With r2SCAN+rVV10, we obtain for SnSe2 (R-3m) (+1% uniaxial strain along [11-20]) a calculated min. direct gap of 0.914 eV. As measured, unstrained SnSe2 (CdI2 type, P-3m1) has a smallest direct gap of 1.62 eV (single crystal, 300 K, forbidden direct transitions, optical absorption edge). Calculations on C14H18Ag2Cl4N2 (C2/m, no. 12) (under biaxial strain of +1.5% in the (001) plane) with rVV10 yield a calculated min. direct gap of 0.545 eV. With PBEsol0, we obtain for C16H11ClO (P1, no. 1) a calculated min. direct gap of 3.841 eV. With TASK, we obtain for C9H6FeO8 (P-1, no. 2) (under 1.5 GPa pressure) a calculated min. direct gap of 2.935 eV. Calculations on C10H10O2S2 (C2/c, no. 15) (under biaxial strain of +0.75% in the (010) plane) with r2SCAN+rVV10 yield a calculated min. direct gap of 3.782 eV. Calculations on Sr3Bi2S4Te2 (R-3m, no. 166) with rev-vdW-DF2 yield a calculated min. direct gap of 1.063 eV. Calculations on CsRbPdGe2 (P-6m2, no. 187) with HISS+SOC yield a calculated min. direct gap of 0.932 eV. With HSE06, we obtain for CaSiN2 (I-42d, no. 122) a calculated min. direct gap of 5.576 eV. In the lab, CaSiN2 (orthorhombic, Pbca) shows an optical gap of 4.16 eV (approximate value, diffuse reflection spectrum). Calculations on ordered Hg0.25Zn0.75Se (I-42m, no. 121) with DD-r2SCANH yield a calculated min. direct gap of 1.731 eV. With GW (G0W0 from HSE06), we obtain for NaPbLaBr6 (P3) a calculated min. direct gap of 5.409 eV. With HSE06+D3(BJ), we obtain for SOBr2 (P21/c, no. 14) (under 1 GPa pressure) a calculated min. direct gap of 3.429 eV. With LDA (VWN), we obtain for cubic PbZrO3 a calculated min. direct gap of 2.352 eV.